DFT results

r2SCAN+rVV10 gives the (010) surface of Cs(NH3)OH (P21/c) (ending in H over N, from the bulk band edges) an ionisation energy of 4.9 eV.

r2SCAN with HSE06 band edges predicts that the Mo interstitial in sinoite (disilicon dinitride oxide) (in the growth that favours it most) (remark: further charges may be stable) has a defect formation energy ΔH_D,q (q = -2, E_F = E_V) of 16.31 eV, a defect formation energy ΔH_D,q (q = -3, E_F = E_V) of 21.88 eV and a defect formation energy ΔH_D,q (q = -4, E_F = E_V) of 28.54 eV.